1. cesium manganese chloride Cs₃MnCl₅ (space group #140): LMBJ maximum local spin moment 4.399 μB
2. β-Nb2C (space group P-31m), W substituting for Nb, 1 in 18: DFT (PBEsol) energy of substitution 0.37 eV
3. cobalt(II) tellurite (CoTeO₃) (space group #62), (001)-oriented surface, film 10.5 angstroms in thickness: PET-OMat-S (machine-learned potential) (remark: not the ground state) surface energy 0.42 J/m2
4. Sr₂BaTe₂S (space group #15): MACE-MPA-0 (machine-learned potential) shear sound speed (polycrystalline) 2.224 km s⁻¹, Debye temperature from elastic constants 220.8 K
5. V-Pd compound V₂Pd₃ (space group #11): HSE06 hybrid DFT density of states N(E) averaged over approximately EF ± 0.4 eV 0.790 states/eV per atom
6. Ti2TaGe2 (space group P4/mbm), neutral Ta vacancy, 30-atom cell, from the pure elements: DFT-LDA (remark: doubtful: it includes the strain energy of another functional's geometry) formation enthalpy 2.94 eV
7. magnesium copper selenide MgCu₂Se₂ (space group #166): MACE-MPA-0 (machine-learned potential) c44 25.72 GPa, polycrystalline Poisson's ratio ν (Hill average) 0.318, polycrystalline P-wave velocity 4.452 km s⁻¹, shear sound speed (polycrystalline) 2.302 km s⁻¹, Debye temperature from elastic constants 290.4 K
8. mercury tin selenide HgSnSe (space group #67), neutral Se on the Sn site (Se_Sn), simulation box of 24 atoms: HSE06 hybrid DFT (remark: doubtful: the cell's symmetry or starting geometry may have kept it from a lower structure) density of states N(E) averaged over approximately EF ± 0.4 eV 0.177 states/eV per atom
9. OsCsNO₃ (space group #62), F atom occupying an O lattice site (F_O) (3-fold site), 1-in-12 replacement: CAM-B3LYP (remark: doubtful) calculated widest gap in the density of states around EF 5.834 eV
10. TaGeSb (space group P4/nmm), (100) surface, 7.4 Å film: r²SCAN+SOC density of states N(E) averaged over approximately EF ± 0.2 eV 0.722 states/eV per atom
11. Zr₂N₂Te (space group #164), Ta atom occupying a Zr lattice site (Ta_Zr), 1-in-12 replacement: HISS density of states N(E) averaged over approximately EF ± 0.4 eV 0.089 states/eV per atom
12. Zr5Si3N (space group P-31m), neutral Zr vacancy (17-fold site), 54-atom cell, from the pure elements: r²SCAN+SOC (remark: doubtful: it includes the strain energy of another functional's geometry) formation enthalpy 4.52 eV
13. zirconium vanadium silicide Zr₂VSi₂ (space group #127), (100)-oriented surface, film 9.9 angstroms in thickness: r2SCAN meta-GGA workfunction 3.64 eV
14. PdAu2In (space group P4/mmm), neutral In vacancy, 32-atom cell: r2SCAN meta-GGA average outward relaxation of the first-neighbor shell around the defect -0.056 Å, largest atomic shift in the host crystal 0.109 Å
15. Ni-Ag-Al compound NiAg₂Al₄ (space group #107): DFT (PBEsol) lowest zone-center optical phonon frequency (negative if imaginary) 22.91 1/cm
16. ScNi2AsO6 (space group R3), Cd substituting for Sc, 1 in 4: r²SCAN0 (remark: doubtful: the run may have ended in a false, metastable or unconverged electronic or spin state) calculated widest gap in the density of states around EF 4.164 eV, calculated electronic gap between occupied and empty levels 0.000 eV
17. zirconium platinum silicide ZrPt₇Si₂ (space group #139), (100)-oriented surface, film 4.0 angstroms in thickness: HSE06 hybrid DFT workfunction 4.91 eV
18. bismuth arsenide BiAs₃ (space group #166), (0001)-oriented surface, film 11.0 angstroms in thickness: WC density of states N(E) averaged over approximately EF ± 0.2 eV 0.190 states/eV per atom
19. LiBa5Nb4O15 (space group R-3m), Ta substituting for Nb (3-fold site), 1 in 4: DFT (PBEsol) energy of substitution -0.54 eV
20. NaBiZr2O6 (space group C2/m), neutral O vacancy (3-fold site), 30-atom cell, from the pure elements: vdW-DF-C09 (remark: doubtful: it includes the strain energy of another functional's geometry) formation enthalpy 4.79 eV
21. barium tin bismuth oxide Ba₃Sn₂BiO₉ (space group #164): HLE17 density of states N(E) averaged over approximately EF ± 0.4 eV 0.094 states/eV per atom
22. NaRuBi2O6 (space group R3), neutral Bi vacancy (site 1 of 2), 30-atom cell: MS0 density of states N(E) averaged over approximately EF ± 0.4 eV 0.480 states/eV per atom
23. La-Fe-Al compound LaFeAl₁₁ (space group #2), neutral Al self-interstitial (Alᵢ), 26-atom cell, chemical potentials of the pure elements: PET-MAD-S 1.6 (machine-learned potential) formation enthalpy 2.68 eV
24. MnFeAl2, (110) film, about 8 Å thick: DFT (PBEsol) unit-cell parameter a 4.080 Å, b 5.769 Å, average nearest-neighbor distance 2.515 Å, vertical distance between the top and bottom atoms 6.763 Å
25. tin bismuth selenide Sn₅BiSe₆ (space group #12), (010)-oriented surface, film 12.4 angstroms in thickness: DFT-LDA workfunction 4.00 eV
26. strontium magnesium gold germanide Sr₂MgAu₄Ge₃ (space group #115), neutral O interstitial defect (Oᵢ), simulation box of 30 atoms: r2SCAN meta-GGA largest atomic shift in the host crystal 0.189 Å
27. VNb₂CN₂ (space group #156), F atom occupying a C lattice site (F_C) (6-fold site), 1-in-8 replacement: r2SCAN meta-GGA energy of substitution -1.42 eV
28. barium silver fluoride BaAgF₆ (space group #166), (112̄0)-oriented surface, film 11.3 angstroms in thickness: r2SCAN meta-GGA calculated energy band gap 0.00 eV
29. niobium silicide Nb₃Si₂ (space group #127), Ag atom occupying a Si lattice site (Ag_Si), 1-in-12 replacement: r2SCAN meta-GGA energy of substitution 2.28 eV
30. Mo₂NbSe₄Te₂, two-dimensional (2D) nanosheet: AM05 (remark: doubtful: the cell's symmetry or starting geometry may have kept it from a lower structure) workfunction 5.10 eV
31. elpasolite cesium sodium lanthanum chloride (space group #225), neutral Cl self-interstitial (Clᵢ), simulation box of 30 atoms: HSE06 hybrid DFT net magnetic moment of the simulation cell (spin only) 1 μB
32. TiI₂O₇ (space group #36), Se atom occupying an O lattice site (Se_O) (site 1 of 4), 1-in-28 replacement: DFT (PBEsol) unit-cell parameter a 10.46 Å, b 8.037 Å, lattice constant c 7.411 Å, mean distance between the dopant and its 2 nearest neighbours 2.522 Å, ΔV_atom/V_atom 7.539 %